First-principles data

## platinum ditelluride (PtTe2) in P-3m1, -2% biaxial strain in the (0001) plane
OFR2 results
electronic density of states near the Fermi level (within about 0.2 eV): 0.425 states/eV per atom
avg. Fermi velocity vF: 5.245 10⁵ m/s
energy relative to the unstrained structure: 10.64 meV/atom
mean biaxial stress (tension positive): -3.481 GPa